Relaxed structures from a DFT study of Al at the coincidence interface of Cu(111) with O-terminated α-Al2O3(0001)

They can include metastable forms and reference structures, such as a clean host or a free molecule. Learned potentials proposed many of the starting structures, and made any amorphous part.

A slab (Al33Cu89O60), relaxed in r2SCAN with the first 33 atoms held:
182
Lattice="8.8491 2.1896 0 -6.3208 6.5688 0 0 0 36.83" pbc="T T F"
Al 1.896 1.819 15.084
Al 6.302 2.927 15.069
Al -1.266 5.081 15.069
Al 3.181 6.208 15.069
Al -0.605 2.545 15.293
Al 3.775 3.622 15.293
Al -3.803 5.859 15.293
Al 0.632 6.928 15.314
O 2.903 0.744 16.211
O 0.462 1.484 16.211
O 2.323 3.228 16.211
O 4.885 2.6 16.274
O -0.275 4.017 16.274
O 6.787 4.305 16.273
O -2.702 4.812 16.273
O 4.131 5.099 16.273
O 3.607 7.599 16.274
O 7.2 1.836 16.356
O 1.787 5.976 16.356
O -0.77 6.404 16.356
Cu 5.689 5.469 17.374
Cu 0.541 5.309 17.663
Cu 2.08 7.659 17.663
Cu -0.724 7.817 17.663
Cu 7.022 3.241 17.867
Cu 3.093 5.428 17.867
Cu -1.898 5.547 17.867
Cu 0.682 1.07 17.967
Cu 3.152 1.141 17.967
Cu -0.692 3.242 17.968
Cu 1.855 3.245 17.967
Cu 4.423 3.349 17.968
Cu -4.363 5.435 17.968
O -3.718 4.334 6.498
O 4.138 5.763 7.092
O -0.112 5.979 7.246
O 0.677 1.385 7.349
O -0.789 3.369 7.272
O 3.117 3.21 7.376
O 1.299 5.551 7.427
O -4.463 6.942 7.357
O 0.825 8.275 7.449
O -1.96 2.461 7.488
O 4.543 2.614 7.468
O -2.944 5.09 7.49
Al 6.335 3.03 8.122
Al 2.84 6.123 8.248
Al 2.048 1.954 8.284
Al -1.262 4.922 8.252
Al 0.494 7.05 8.675
Al -0.567 2.43 8.819
Al -3.872 5.898 8.85
Al 3.883 3.585 8.969
O 0.989 2.91 9.517
O -2.222 6.159 9.515
O 2.163 7.228 9.519
O 5.421 4.006 9.583
O 2.784 4.835 9.562
O 4.498 6.565 9.631
O 5.855 1.594 9.675
O 3.26 2.112 9.69
O 7.698 3.22 9.66
O -1.606 3.739 9.666
O 0.093 5.467 9.655
O 1.492 0.487 9.776
Al -3.138 3.327 10.53
Al 1.254 4.404 10.527
Al -1.887 7.624 10.58
Al 2.509 8.733 10.559
Al 6.323 2.909 10.941
Al -1.232 5.105 10.945
Al 3.184 6.213 10.945
Al 1.89 1.796 11.012
O -2.187 2.271 11.835
O 4.815 2.453 11.843
O 2.251 3.375 11.804
O -0.086 4.031 11.837
O -2.766 4.653 11.816
O 4.327 5.122 11.806
O 1.668 5.741 11.812
O 1.156 8.4 11.842
O 0.368 1.359 11.855
O -0.919 6.632 11.86
O -3.247 7.306 11.862
O 3.488 7.73 11.853
Al -0.641 2.555 12.737
Al 3.795 3.647 12.731
Al -3.796 5.828 12.739
Al 0.637 6.923 12.738
Al 8.843 2.192 13.208
Al 1.269 4.367 13.193
Al 5.692 5.463 13.181
Al -1.899 7.656 13.216
O 3.371 2.294 14.024
O 0.75 2.866 14.025
O -1.606 3.583 14.047
O -4.197 4.47 14.043
O 2.824 4.699 14.038
O -4.758 6.869 14.027
O -1.065 1.185 14.055
O 5.17 3.974 14.052
O 0.236 5.565 14.072
O -2.396 6.144 14.059
O 2.011 7.26 14.08
O -0.345 7.955 14.082
Cu 0.632 6.928 19.708
Cu -1.929 2.524 19.893
Cu 5.696 2.529 19.899
Cu 8.219 2.516 19.905
Cu -3.12 4.723 19.894
Cu -0.619 4.754 19.9
Cu 1.867 4.753 19.905
Cu 4.42 4.781 19.89
Cu -1.867 6.946 19.907
Cu 3.141 6.931 19.899
Cu 0.619 2.538 19.978
Cu 3.16 2.565 19.977
Cu -4.407 6.921 19.978
Cu 6.942 1.798 21.943
Cu -0.611 6.197 21.948
Cu 1.882 6.211 21.941
Cu -0.65 1.799 21.986
Cu 1.897 1.812 22.02
Cu 4.427 1.81 21.994
Cu -1.885 3.993 21.958
Cu 0.634 4.009 21.991
Cu 3.154 4.024 21.981
Cu 5.671 4.002 21.953
Cu -5.694 6.193 21.987
Cu -3.136 6.186 21.988
Cu 4.429 6.207 21.952
Cu 0.617 1.079 24.049
Cu -0.63 3.273 24.039
Cu 1.898 3.268 24.05
Cu 4.415 3.267 24.038
Cu 6.929 3.271 24.026
Cu -4.43 5.458 24.03
Cu -1.88 5.456 24.035
Cu 0.638 5.466 24.043
Cu 3.153 5.468 24.015
Cu 5.686 5.463 24.014
Cu -0.637 7.645 24.047
Cu 1.876 7.657 24.03
Cu 3.159 1.065 24.058
Cu 0.632 2.534 26.107
Cu 3.163 2.509 26.109
Cu 5.682 2.549 26.115
Cu -1.889 2.566 26.084
Cu 8.182 2.556 26.098
Cu -3.165 4.741 26.076
Cu -0.613 4.735 26.12
Cu 1.907 4.703 26.098
Cu 4.429 4.732 26.069
Cu -4.46 6.903 26.098
Cu -1.9 6.913 26.128
Cu 0.62 6.917 26.123
Cu 3.121 6.912 26.069
Cu 3.256 3.934 28.128
Cu 5.762 4.08 28.135
Cu -5.794 6.143 28.146
Cu 4.366 6.209 28.083
Cu -0.635 1.841 28.18
Cu 1.886 1.769 28.17
Cu 4.485 1.82 28.199
Cu 6.945 1.781 28.181
Cu 0.663 3.936 28.191
Cu -1.929 4.088 28.151
Cu 1.851 6.062 28.156
Cu -3.248 6.224 28.159
Cu -0.677 6.178 28.202
Cu 0.759 2.472 30.247
Cu 7.817 2.774 30.242
Cu -1.778 2.977 30.231
Cu 0.199 5.112 30.235
Cu -2.267 5.596 30.248
Cu -0.512 7.581 30.229
Cu 3.242 1.698 30.26
Cu 5.013 3.457 30.259
Cu 2.57 4.401 30.306
Cu 2.167 6.956 30.304
Cu 4.655 6.022 30.408
Al -4.768 6.441 30.37

A slab (Al32Cu90O60), relaxed in r2SCAN with the first 33 atoms held:
182
Lattice="8.8491 2.1896 0 -6.3208 6.5688 0 0 0 36.83" pbc="T T F"
Al 1.896 1.819 15.084
Al 6.302 2.927 15.069
Al -1.266 5.081 15.069
Al 3.181 6.208 15.069
Al -0.605 2.545 15.293
Al 3.775 3.622 15.293
Al -3.803 5.859 15.293
Al 0.632 6.928 15.314
O 2.903 0.744 16.211
O 0.462 1.484 16.211
O 2.323 3.228 16.211
O 4.885 2.6 16.274
O -0.275 4.017 16.274
O 6.787 4.305 16.273
O -2.702 4.812 16.273
O 4.131 5.099 16.273
O 3.607 7.599 16.274
O 7.2 1.836 16.356
O 1.787 5.976 16.356
O -0.77 6.404 16.356
Cu 5.689 5.469 17.374
Cu 0.541 5.309 17.663
Cu 2.08 7.659 17.663
Cu -0.724 7.817 17.663
Cu 7.022 3.241 17.867
Cu 3.093 5.428 17.867
Cu -1.898 5.547 17.867
Cu 0.682 1.07 17.967
Cu 3.152 1.141 17.967
Cu -0.692 3.242 17.968
Cu 1.855 3.245 17.967
Cu 4.423 3.349 17.968
Cu -4.363 5.435 17.968
O -3.718 4.334 6.498
O 4.138 5.763 7.091
O -0.111 5.979 7.245
O 0.677 1.385 7.349
O -0.789 3.369 7.272
O 3.117 3.21 7.376
O 1.3 5.551 7.427
O -4.463 6.942 7.357
O 0.825 8.274 7.449
O -1.96 2.46 7.487
O 4.543 2.614 7.468
O -2.943 5.09 7.49
Al 6.335 3.03 8.122
Al 2.84 6.123 8.248
Al 2.048 1.954 8.284
Al -1.262 4.922 8.252
Al 0.494 7.05 8.675
Al -0.567 2.43 8.819
Al -3.872 5.898 8.85
Al 3.883 3.585 8.969
O 0.989 2.91 9.517
O -2.222 6.159 9.515
O 2.163 7.228 9.519
O 5.421 4.006 9.583
O 2.784 4.835 9.562
O 4.498 6.565 9.631
O 5.855 1.594 9.674
O 3.26 2.112 9.691
O 7.699 3.22 9.66
O -1.606 3.739 9.665
O 0.093 5.467 9.655
O 1.493 0.487 9.776
Al -3.138 3.328 10.53
Al 1.254 4.404 10.527
Al -1.887 7.624 10.58
Al 2.509 8.733 10.559
Al 6.323 2.909 10.941
Al -1.232 5.105 10.945
Al 3.184 6.213 10.945
Al 1.89 1.796 11.012
O -2.187 2.271 11.835
O 4.815 2.453 11.843
O 2.251 3.375 11.804
O -0.086 4.031 11.837
O -2.766 4.653 11.816
O 4.327 5.122 11.806
O 1.668 5.741 11.812
O 1.156 8.4 11.842
O 0.368 1.359 11.855
O -0.919 6.632 11.86
O -3.247 7.306 11.862
O 3.488 7.73 11.853
Al -0.641 2.555 12.737
Al 3.795 3.647 12.731
Al -3.795 5.828 12.739
Al 0.637 6.923 12.738
Al 8.843 2.192 13.208
Al 1.269 4.367 13.193
Al 5.692 5.463 13.181
Al -1.899 7.656 13.216
O 3.371 2.294 14.024
O 0.75 2.866 14.025
O -1.606 3.583 14.047
O -4.197 4.47 14.043
O 2.824 4.699 14.038
O -4.758 6.869 14.027
O -1.065 1.185 14.055
O 5.17 3.974 14.052
O 0.236 5.565 14.072
O -2.396 6.144 14.059
O 2.011 7.26 14.08
O -0.345 7.955 14.082
Cu 0.628 6.928 19.707
Cu -1.934 2.524 19.894
Cu 5.691 2.531 19.9
Cu 8.216 2.515 19.904
Cu -3.125 4.723 19.895
Cu -0.624 4.754 19.901
Cu 1.862 4.752 19.902
Cu 4.415 4.78 19.894
Cu -1.872 6.947 19.908
Cu 3.138 6.931 19.897
Cu 0.615 2.537 19.977
Cu 3.154 2.565 19.978
Cu -4.41 6.921 19.978
Cu 6.933 1.797 21.94
Cu -0.621 6.198 21.946
Cu 1.874 6.209 21.935
Cu -0.658 1.796 21.986
Cu 1.887 1.809 22.022
Cu 4.415 1.813 21.995
Cu -1.894 3.993 21.96
Cu 0.624 4.005 21.988
Cu 3.143 4.024 21.984
Cu 5.662 4.003 21.958
Cu -5.7 6.19 21.985
Cu -3.144 6.187 21.991
Cu 4.422 6.207 21.955
Cu -0.643 3.266 24.038
Cu 1.882 3.265 24.05
Cu 4.399 3.277 24.043
Cu 6.917 3.269 24.028
Cu -4.436 5.462 24.035
Cu -1.89 5.459 24.037
Cu 0.625 5.463 24.029
Cu 3.142 5.474 24.016
Cu 5.676 5.469 24.022
Cu -0.652 7.651 24.042
Cu 1.866 7.654 24.021
Cu 0.606 1.072 24.052
Cu 3.147 1.072 24.065
Cu 0.61 2.515 26.109
Cu 3.145 2.524 26.119
Cu 8.158 2.539 26.092
Cu -1.913 2.551 26.092
Cu 5.653 2.553 26.115
Cu -3.161 4.749 26.09
Cu -0.625 4.714 26.107
Cu 1.893 4.701 26.081
Cu 4.417 4.753 26.078
Cu -4.464 6.907 26.118
Cu -1.913 6.913 26.129
Cu 0.597 6.908 26.094
Cu 3.12 6.925 26.069
Cu 3.26 4.008 28.137
Cu 1.855 6.098 28.097
Cu -5.84 6.188 28.145
Cu 4.386 6.291 28.099
Cu 6.868 1.742 28.163
Cu -0.687 1.798 28.178
Cu 1.887 1.803 28.177
Cu 4.43 1.794 28.195
Cu 0.679 3.916 28.174
Cu -1.909 4.029 28.164
Cu 5.703 4.067 28.167
Cu -0.674 6.112 28.181
Cu -3.243 6.239 28.188
Cu 3.156 1.309 30.228
Cu 0.626 2.204 30.223
Cu 7.779 2.522 30.223
Cu -1.907 2.75 30.221
Cu 4.915 3.154 30.229
Cu -2.431 5.315 30.238
Cu -0.578 7.346 30.233
Cu 2.369 3.994 30.295
Cu -0.012 4.817 30.257
Cu 4.415 5.592 30.322
Cu -4.85 5.992 30.26
Cu 1.968 6.617 30.365

A slab (Al33Cu89O60), relaxed in r2SCAN with the first 33 atoms held:
182
Lattice="8.8491 2.1896 0 -6.3208 6.5688 0 0 0 36.83" pbc="T T F"
Al 1.896 1.819 15.084
Al 6.302 2.927 15.069
Al -1.266 5.081 15.069
Al 3.181 6.208 15.069
Al -0.605 2.545 15.293
Al 3.775 3.622 15.293
Al -3.803 5.859 15.293
Al 0.632 6.928 15.314
O 2.903 0.744 16.211
O 0.462 1.484 16.211
O 2.323 3.228 16.211
O 4.885 2.6 16.274
O -0.275 4.017 16.274
O 6.787 4.305 16.273
O -2.702 4.812 16.273
O 4.131 5.099 16.273
O 3.607 7.599 16.274
O 7.2 1.836 16.356
O 1.787 5.976 16.356
O -0.77 6.404 16.356
Cu 5.689 5.469 17.374
Cu 0.541 5.309 17.663
Cu 2.08 7.659 17.663
Cu -0.724 7.817 17.663
Cu 7.022 3.241 17.867
Cu 3.093 5.428 17.867
Cu -1.898 5.547 17.867
Cu 0.682 1.07 17.967
Cu 3.152 1.141 17.967
Cu -0.692 3.242 17.968
Cu 1.855 3.245 17.967
Cu 4.423 3.349 17.968
Cu -4.363 5.435 17.968
O -3.718 4.334 6.498
O 4.138 5.763 7.091
O -0.111 5.979 7.245
O 0.678 1.385 7.349
O -0.789 3.369 7.272
O 3.117 3.211 7.376
O 1.3 5.551 7.427
O -4.463 6.942 7.357
O 0.825 8.275 7.449
O -1.96 2.46 7.487
O 4.543 2.614 7.468
O -2.943 5.09 7.49
Al 6.335 3.03 8.122
Al 2.84 6.123 8.248
Al 2.048 1.954 8.284
Al -1.262 4.922 8.252
Al 0.494 7.05 8.675
Al -0.567 2.43 8.819
Al -3.872 5.898 8.85
Al 3.883 3.585 8.969
O 0.989 2.91 9.516
O -2.222 6.159 9.515
O 2.163 7.228 9.519
O 5.421 4.006 9.583
O 2.784 4.835 9.562
O 4.498 6.565 9.631
O 5.855 1.594 9.674
O 3.26 2.112 9.69
O 7.699 3.22 9.66
O -1.606 3.739 9.665
O 0.093 5.467 9.655
O 1.492 0.487 9.776
Al -3.138 3.328 10.53
Al 1.254 4.404 10.527
Al -1.887 7.624 10.58
Al 2.509 8.733 10.559
Al 6.323 2.909 10.941
Al -1.232 5.105 10.945
Al 3.184 6.213 10.945
Al 1.89 1.796 11.012
O -2.187 2.271 11.835
O 4.815 2.453 11.843
O 2.251 3.375 11.804
O -0.086 4.031 11.837
O -2.766 4.653 11.816
O 4.327 5.122 11.806
O 1.668 5.741 11.812
O 1.156 8.4 11.842
O 0.368 1.359 11.855
O -0.919 6.632 11.86
O -3.247 7.306 11.862
O 3.488 7.73 11.853
Al -0.641 2.555 12.737
Al 3.795 3.647 12.731
Al -3.796 5.828 12.739
Al 0.637 6.923 12.738
Al 8.843 2.192 13.208
Al 1.269 4.367 13.193
Al 5.692 5.463 13.181
Al -1.899 7.656 13.216
O 3.371 2.294 14.024
O 0.75 2.866 14.025
O -1.606 3.583 14.047
O -4.197 4.47 14.043
O 2.824 4.699 14.038
O -4.758 6.869 14.027
O -1.065 1.185 14.055
O 5.17 3.974 14.052
O 0.236 5.565 14.072
O -2.396 6.144 14.059
O 2.011 7.26 14.08
O -0.345 7.955 14.081
Cu 0.633 6.926 19.706
Cu -1.93 2.524 19.893
Cu 5.696 2.531 19.898
Cu 8.222 2.516 19.903
Cu -3.122 4.723 19.896
Cu -0.619 4.751 19.901
Cu 1.867 4.753 19.906
Cu 4.419 4.782 19.895
Cu -1.867 6.947 19.905
Cu 3.142 6.932 19.9
Cu 0.62 2.538 19.976
Cu 3.16 2.569 19.977
Cu -4.406 6.923 19.978
Cu 6.946 1.795 21.933
Cu -0.613 6.191 21.941
Cu 1.883 6.208 21.945
Cu -0.644 1.798 21.982
Cu 1.903 1.819 22.02
Cu 4.428 1.815 21.987
Cu -1.888 3.99 21.96
Cu 0.634 4.002 21.992
Cu 3.152 4.031 21.991
Cu 5.673 4.004 21.954
Cu -5.688 6.195 21.988
Cu -3.136 6.189 21.99
Cu 4.428 6.21 21.962
Cu 0.639 1.088 24.045
Cu -0.634 3.258 24.043
Cu 4.415 3.278 24.035
Cu 6.94 3.264 24.011
Cu -1.889 5.444 24.032
Cu 0.632 5.449 24.036
Cu -4.425 5.469 24.045
Cu 3.148 5.48 24.041
Cu 5.675 5.462 24.026
Cu -0.632 7.633 24.017
Cu 1.889 7.653 24.024
Cu 3.17 1.081 24.056
Cu 1.901 3.277 24.069
Cu -1.933 2.537 26.078
Cu 3.173 2.535 26.129
Cu 5.684 2.515 26.054
Cu 0.633 2.55 26.123
Cu 8.229 2.563 26.063
Cu -3.179 4.728 26.104
Cu -0.648 4.703 26.118
Cu 1.89 4.731 26.138
Cu 4.393 4.735 26.1
Cu -4.407 6.935 26.114
Cu -1.887 6.887 26.095
Cu 0.639 6.894 26.074
Cu 3.153 6.947 26.113
Cu 7.018 1.796 28.059
Cu -0.717 1.875 28.124
Cu 5.611 3.9 28.105
Cu 4.469 1.707 28.151
Cu 1.873 1.843 28.189
Cu 3.132 3.938 28.206
Cu -1.995 3.977 28.184
Cu 0.6 4.031 28.206
Cu -3.151 6.177 28.193
Cu -0.577 6.158 28.159
Cu 1.962 6.207 28.187
Cu 4.393 6.17 28.175
Cu -5.66 6.285 28.164
Cu 2.156 0.608 30.234
Cu 1.648 3.239 30.24
Cu -3.395 4.734 30.226
Cu 3.443 5.19 30.238
Cu -1.676 6.668 30.243
Cu 4.14 2.752 30.259
Cu -0.826 3.933 30.257
Cu 6.151 4.463 30.319
Cu 0.819 5.811 30.26
Cu 2.681 7.564 30.286
Cu -0.251 1.315 30.351
Al 6.531 1.858 30.462

A slab (Al32Cu90O60), relaxed in r2SCAN with the first 33 atoms held:
182
Lattice="8.8491 2.1896 0 -6.3208 6.5688 0 0 0 36.83" pbc="T T F"
Al 1.896 1.819 15.084
Al 6.302 2.927 15.069
Al -1.266 5.081 15.069
Al 3.181 6.208 15.069
Al -0.605 2.545 15.293
Al 3.775 3.622 15.293
Al -3.803 5.859 15.293
Al 0.632 6.928 15.314
O 2.903 0.744 16.211
O 0.462 1.484 16.211
O 2.323 3.228 16.211
O 4.885 2.6 16.274
O -0.275 4.017 16.274
O 6.787 4.305 16.273
O -2.702 4.812 16.273
O 4.131 5.099 16.273
O 3.607 7.599 16.274
O 7.2 1.836 16.356
O 1.787 5.976 16.356
O -0.77 6.404 16.356
Cu 5.689 5.469 17.374
Cu 0.541 5.309 17.663
Cu 2.08 7.659 17.663
Cu -0.724 7.817 17.663
Cu 7.022 3.241 17.867
Cu 3.093 5.428 17.867
Cu -1.898 5.547 17.867
Cu 0.682 1.07 17.967
Cu 3.152 1.141 17.967
Cu -0.692 3.242 17.968
Cu 1.855 3.245 17.967
Cu 4.423 3.349 17.968
Cu -4.363 5.435 17.968
O -3.718 4.334 6.498
O 4.138 5.764 7.091
O -0.111 5.979 7.245
O 0.677 1.385 7.349
O -0.789 3.369 7.272
O 3.118 3.211 7.376
O 1.3 5.551 7.427
O -4.463 6.942 7.357
O 0.825 8.275 7.449
O -1.96 2.461 7.488
O 4.543 2.614 7.468
O -2.943 5.09 7.49
Al 6.335 3.03 8.122
Al 2.84 6.123 8.248
Al 2.048 1.954 8.284
Al -1.262 4.922 8.252
Al 0.494 7.05 8.675
Al -0.567 2.43 8.819
Al -3.872 5.898 8.85
Al 3.883 3.585 8.969
O 0.989 2.91 9.517
O -2.222 6.159 9.515
O 2.163 7.228 9.52
O 5.421 4.006 9.583
O 2.784 4.835 9.562
O 4.498 6.565 9.631
O 5.855 1.594 9.675
O 3.26 2.112 9.691
O 7.698 3.22 9.66
O -1.606 3.739 9.666
O 0.093 5.467 9.655
O 1.493 0.487 9.776
Al -3.138 3.328 10.53
Al 1.254 4.404 10.527
Al -1.887 7.624 10.58
Al 2.509 8.733 10.559
Al 6.323 2.909 10.941
Al -1.232 5.105 10.945
Al 3.184 6.213 10.945
Al 1.89 1.796 11.012
O -2.187 2.271 11.835
O 4.815 2.453 11.843
O 2.251 3.375 11.804
O -0.086 4.031 11.837
O -2.766 4.653 11.816
O 4.327 5.122 11.806
O 1.668 5.741 11.813
O 1.156 8.4 11.842
O 0.368 1.359 11.855
O -0.919 6.632 11.86
O -3.247 7.306 11.862
O 3.488 7.73 11.853
Al -0.641 2.555 12.737
Al 3.795 3.647 12.731
Al -3.796 5.828 12.739
Al 0.637 6.923 12.738
Al 8.843 2.192 13.208
Al 1.269 4.367 13.193
Al 5.692 5.463 13.181
Al -1.899 7.656 13.216
O 3.371 2.294 14.024
O 0.75 2.866 14.025
O -1.606 3.583 14.047
O -4.197 4.47 14.043
O 2.824 4.699 14.038
O -4.758 6.869 14.027
O -1.065 1.185 14.055
O 5.17 3.974 14.052
O 0.236 5.565 14.072
O -2.396 6.144 14.059
O 2.011 7.26 14.08
O -0.345 7.955 14.082
Cu 0.632 6.928 19.707
Cu -1.931 2.525 19.892
Cu 5.695 2.531 19.898
Cu 8.22 2.516 19.903
Cu -3.123 4.724 19.895
Cu -0.62 4.753 19.9
Cu 1.866 4.754 19.907
Cu 4.418 4.782 19.894
Cu -1.868 6.947 19.905
Cu 3.14 6.932 19.9
Cu 0.619 2.54 19.977
Cu 3.158 2.569 19.978
Cu -4.408 6.923 19.978
Cu 6.943 1.795 21.935
Cu -0.615 6.193 21.943
Cu 1.88 6.209 21.946
Cu -0.649 1.798 21.98
Cu 1.897 1.818 22.02
Cu 4.426 1.815 21.987
Cu -1.89 3.991 21.957
Cu 0.632 4.006 21.993
Cu 3.152 4.03 21.991
Cu 5.671 4.004 21.954
Cu -5.694 6.195 21.986
Cu -3.14 6.19 21.987
Cu 4.425 6.21 21.96
Cu 0.627 1.09 24.045
Cu -0.64 3.265 24.037
Cu 4.417 3.277 24.038
Cu 6.936 3.265 24.015
Cu -4.433 5.472 24.038
Cu -1.894 5.451 24.028
Cu 0.628 5.457 24.041
Cu 3.146 5.482 24.039
Cu 5.672 5.465 24.021
Cu -0.634 7.637 24.024
Cu 1.881 7.656 24.03
Cu 3.165 1.082 24.052
Cu 1.9 3.28 24.063
Cu -1.936 2.539 26.071
Cu 3.174 2.533 26.121
Cu 5.689 2.51 26.075
Cu 0.63 2.558 26.107
Cu 8.219 2.561 26.079
Cu -3.192 4.734 26.09
Cu -0.658 4.712 26.109
Cu 1.887 4.732 26.128
Cu 4.394 4.731 26.094
Cu -4.42 6.938 26.103
Cu -1.896 6.894 26.098
Cu 0.632 6.9 26.098
Cu 3.145 6.944 26.111
Cu 7.047 1.799 28.111
Cu -0.702 1.897 28.108
Cu 5.62 3.898 28.104
Cu 4.472 1.718 28.169
Cu 1.875 1.856 28.171
Cu 3.122 3.943 28.189
Cu -2.023 3.984 28.159
Cu 0.574 4.046 28.188
Cu -3.177 6.188 28.179
Cu -0.612 6.166 28.164
Cu 1.942 6.196 28.188
Cu 4.376 6.155 28.162
Cu -5.654 6.282 28.165
Cu 2.021 0.605 30.222
Cu 3.979 2.749 30.246
Cu 1.528 3.223 30.235
Cu -0.922 3.906 30.249
Cu -3.48 4.758 30.215
Cu 3.333 5.217 30.226
Cu 0.722 5.785 30.228
Cu -1.786 6.676 30.218
Cu 2.505 7.588 30.245
Cu -0.418 1.312 30.346
Cu 6.335 1.898 30.328
Cu 5.981 4.499 30.327

A slab (Al33Cu90O60), relaxed in r2SCAN with the first 33 atoms held:
183
Lattice="8.8491 2.1896 0 -6.3208 6.5688 0 0 0 36.83" pbc="T T F"
Al 1.896 1.819 15.084
Al 6.302 2.927 15.069
Al -1.266 5.081 15.069
Al 3.181 6.208 15.069
Al -0.605 2.545 15.293
Al 3.775 3.622 15.293
Al -3.803 5.859 15.293
Al 0.632 6.928 15.314
O 2.903 0.744 16.211
O 0.462 1.484 16.211
O 2.323 3.228 16.211
O 4.885 2.6 16.274
O -0.275 4.017 16.274
O 6.787 4.305 16.273
O -2.702 4.812 16.273
O 4.131 5.099 16.273
O 3.607 7.599 16.274
O 7.2 1.836 16.356
O 1.787 5.976 16.356
O -0.77 6.404 16.356
Cu 5.689 5.469 17.374
Cu 0.541 5.309 17.663
Cu 2.08 7.659 17.663
Cu -0.724 7.817 17.663
Cu 7.022 3.241 17.867
Cu 3.093 5.428 17.867
Cu -1.898 5.547 17.867
Cu 0.682 1.07 17.967
Cu 3.152 1.141 17.967
Cu -0.692 3.242 17.968
Cu 1.855 3.245 17.967
Cu 4.423 3.349 17.968
Cu -4.363 5.435 17.968
O -3.717 4.336 6.497
O 4.137 5.766 7.089
O -0.11 5.979 7.245
O 0.678 1.386 7.348
O -0.789 3.369 7.272
O 3.118 3.212 7.376
O 1.3 5.552 7.428
O -4.462 6.943 7.357
O 0.825 8.275 7.448
O -1.96 2.461 7.487
O 4.543 2.615 7.468
O -2.943 5.091 7.489
Al 6.334 3.03 8.121
Al 2.842 6.124 8.249
Al 2.048 1.955 8.283
Al -1.261 4.922 8.252
Al 0.495 7.05 8.674
Al -0.567 2.43 8.819
Al -3.872 5.899 8.849
Al 3.883 3.585 8.969
O 0.989 2.91 9.516
O -2.222 6.159 9.515
O 2.163 7.228 9.52
O 5.421 4.007 9.583
O 2.784 4.836 9.562
O 4.498 6.566 9.63
O 5.855 1.594 9.674
O 3.26 2.112 9.69
O 7.698 3.22 9.66
O -1.607 3.739 9.665
O 0.093 5.468 9.655
O 1.492 0.487 9.776
Al -3.138 3.328 10.529
Al 1.254 4.404 10.527
Al -1.887 7.624 10.58
Al 2.509 8.733 10.559
Al 6.323 2.909 10.941
Al -1.232 5.105 10.945
Al 3.184 6.214 10.945
Al 1.89 1.796 11.012
O -2.187 2.272 11.835
O 4.815 2.453 11.842
O 2.251 3.375 11.804
O -0.086 4.032 11.837
O -2.766 4.653 11.816
O 4.327 5.122 11.806
O 1.668 5.741 11.813
O 1.156 8.4 11.842
O 0.368 1.359 11.855
O -0.919 6.632 11.86
O -3.247 7.306 11.862
O 3.488 7.73 11.853
Al -0.641 2.555 12.737
Al 3.795 3.647 12.731
Al -3.796 5.828 12.739
Al 0.637 6.923 12.738
Al 8.843 2.192 13.208
Al 1.269 4.367 13.193
Al 5.692 5.463 13.181
Al -1.899 7.656 13.215
O 3.371 2.294 14.024
O 0.75 2.866 14.025
O -1.606 3.583 14.047
O -4.197 4.47 14.043
O 2.824 4.699 14.038
O -4.758 6.869 14.027
O -1.065 1.185 14.055
O 5.17 3.974 14.051
O 0.236 5.565 14.072
O -2.396 6.144 14.059
O 2.011 7.261 14.08
O -0.345 7.955 14.082
Cu 0.637 6.933 19.705
Cu -1.926 2.53 19.896
Cu 5.7 2.537 19.9
Cu 8.224 2.521 19.905
Cu -3.118 4.73 19.897
Cu -0.615 4.759 19.899
Cu 1.87 4.758 19.904
Cu 4.424 4.786 19.893
Cu 3.145 6.937 19.9
Cu -1.863 6.953 19.904
Cu 0.622 2.544 19.977
Cu 3.162 2.572 19.977
Cu -4.404 6.928 19.978
Cu 6.953 1.808 21.941
Cu -0.603 6.21 21.94
Cu 1.892 6.222 21.941
Cu -0.64 1.809 21.987
Cu 1.904 1.828 22.021
Cu 4.434 1.826 21.989
Cu -1.879 4.006 21.96
Cu 0.641 4.019 21.99
Cu 3.161 4.039 21.986
Cu 5.681 4.015 21.959
Cu -5.683 6.206 21.99
Cu -3.129 6.203 21.988
Cu 4.438 6.22 21.96
Cu -3.153 3.283 24.025
Cu -0.623 3.278 24.039
Cu 4.427 3.285 24.039
Cu 6.949 3.273 24.028
Cu -4.413 5.476 24.038
Cu -1.875 5.468 24.028
Cu 0.645 5.477 24.033
Cu 3.165 5.487 24.028
Cu -0.623 7.655 24.032
Cu 1.896 7.664 24.031
Cu 0.635 1.092 24.055
Cu 3.171 1.09 24.055
Cu 1.905 3.288 24.056
Cu -1.89 2.553 26.091
Cu 0.639 2.559 26.114
Cu 3.169 2.555 26.114
Cu 5.691 2.552 26.099
Cu 8.218 2.558 26.105
Cu -3.149 4.748 26.09
Cu -0.619 4.746 26.1
Cu 4.428 4.75 26.09
Cu 1.906 4.752 26.107
Cu -4.419 6.936 26.113
Cu -1.886 6.932 26.106
Cu 0.639 6.937 26.105
Cu 3.164 6.943 26.098
Cu 5.691 4.019 28.15
Cu 4.433 6.203 28.15
Cu -0.631 1.826 28.163
Cu 1.901 1.824 28.17
Cu 4.431 1.823 28.167
Cu 6.952 1.827 28.163
Cu -1.895 4.011 28.151
Cu 0.637 4.016 28.168
Cu 3.167 4.015 28.162
Cu -5.687 6.203 28.167
Cu -3.156 6.201 28.162
Cu -0.628 6.199 28.163
Cu 1.905 6.206 28.162
Cu 0.637 1.091 30.206
Cu 3.164 1.093 30.206
Cu -0.625 3.283 30.219
Cu 1.898 3.28 30.206
Cu 4.428 3.278 30.217
Cu 6.96 3.28 30.216
Cu -4.425 5.473 30.216
Cu -1.892 5.475 30.217
Cu 0.637 5.473 30.203
Cu 3.16 5.47 30.214
Cu -0.628 7.659 30.203
Cu 1.897 7.662 30.202
Al -3.156 3.282 30.345
